DFT results

CuCaSrF6 in C2/c
functional: r2SCAN+U
volume: 15.4 Å³ per atom